First-principles data

* Ba2ZrTiO6 (space group Pmm2): DFT-PBEsol formation energy -3.33 eV/atom
* KFe2BiAs (space group I4mm): DFT-PBEsol formation energy -0.09 eV/atom
* Ga4AlAs5 (space group R3m): PBE+D3(BJ) formation energy -0.35 eV/atom
* CsNiMo2O8 (space group P-3): PBE+U formation energy -1.87 eV/atom
* In4Se3S (space group P3m1): rSCAN (remark: doubtful: it includes the strain energy of another functional's geometry) formation energy -0.67 eV/atom
* Co3Pd2 (space group C2/m): DFT-PBEsol formation energy 0.08 eV/atom
* B1 InSe: PBE+D3(BJ) formation energy -0.46 eV/atom [experiment: InSe (phase not stated): formation enthalpy -28 kcal/mol (298 K)]
* Ga6N5P (space group Cm): PBEsol+D3 formation energy -0.62 eV/atom
* Co3Cu3In2Bi2 (space group Pmm2): DFT (r2SCAN) (remark: doubtful: it includes the strain energy of another functional's geometry) formation energy 0.31 eV/atom
* Pb2ZrHfO6 (space group Fm-3m): DFT (r2SCAN) formation energy -2.77 eV/atom
* CsMnTiF6 (space group Imma): PBE+U formation energy -3.34 eV/atom
* K2TaNbO6 (space group Amm2): DFT (LDA) formation energy -2.70 eV/atom